DFT results

crystal	symmetry	theory	result
CrAg₃Br₂Cl₆	C2/m	r²SCAN+U	magnetization M 0.0 μ_B/atom
Ga₃ScCa	Cmcm	r²SCAN	R at λ = 450 nm 43 %; R at λ = 550 nm 47 %; R at λ = 633 nm 50 %; R at λ = 650 nm 52 %
Hf₄SiC₂P	P-6m2	r²SCAN	occupied P 3p band center relative to the Fermi level -3.38 eV
Nb5SiB2	I4/mcm	r²SCAN	DOS at E_F 0.37 per eV per atom